{"formula": "single W adatom at a densely packed step edge of Nb(110)", "xc": "transition-state theory on r2SCAN+rVV10 with PBEsol's prefactor", "remark": "this method missed its lab check on barriers; the adatom is metastable, as it's lower once it enters or rearranges the surface; the slab's magnetism may be an artefact", "hop frequency per pathway along the bottom of the step at 25 °C [s⁻¹]": 9400, "hop frequency per pathway along the bottom of the step at 100 °C [s⁻¹]": 430000, "hop frequency per pathway along the bottom of the step at 250 °C [s⁻¹]": 3.3e+07, "hop frequency per pathway along the bottom of the step at 400 °C [s⁻¹]": 3.6e+08}